Simulation summary

Q: What does r2SCAN+rVV10 give for NaSbTe2 (Cc)?
A: The formation energy is -0.5 eV atom⁻¹.